First-principles data

Calculations on Zn2Ir (space group I4/mmm) with r2SCAN+rVV10 yield a net magnetic moment of 0.00 μB per atom.
Calculations on K14TlY10Sc5S30 (space group C2) with r²SCAN yield a net magnetic moment of 0.00 μB per atom.
Calculations on CaZnO2 (space group P3m1) with r²SCAN yield a net magnetic moment of 0.00 μB per atom.
With r²SCAN, we obtain for GaLiAs (space group P-3m1) a net magnetic moment of 0.00 μB per atom.